Computed values

Ga5AlSb6 (P3m1), at 4.5 GPa
functional: r2SCAN
lattice parameter along the a axis: 4.246 Å
c lattice constant: 20.74 Å
crystallographic density Dx: 5.671 g/cm³
average nearest-neighbor distance: 2.594 Å
minimum first-shell distance around Sb: 2.589 Å
largest Sb–ligand distance in the first coordination shell: 2.613 Å

TaWS4 (tantalum tungsten sulfide) (P-3m1, no. 164)
functional: PBE+D3(BJ)
lattice parameter along the a axis: 3.227 Å
c lattice constant: 24.09 Å
crystallographic density Dx: 7.535 g/cm³
average nearest-neighbor distance: 2.436 Å
minimum first-shell distance around S: 2.421 Å
largest S–ligand distance in the first coordination shell: 2.452 Å

Na2CrFeF6 (sodium chromium iron fluoride) (C2/m, no. 12)
functional: PBE
lattice parameter along the a axis: 10.37 Å
b-axis length: 3.211 Å
c lattice constant: 7.497 Å
crystallographic density Dx: 3.565 g/cm³
average nearest-neighbor distance: 2.125 Å
angle β between the conventional lattice vectors a and c: 91.31 deg

Tb2Ni3B6 (Cmmm)
functional: PBE
lattice parameter along the a axis: 7.734 Å
b-axis length: 8.667 Å
c lattice constant: 3.484 Å